First-principles data

formula  symmetry  method  volume [Å³ per atom]
rhombohedral ordered MoSe1.75S0.25  R3m  PBE+D3(BJ)  19.4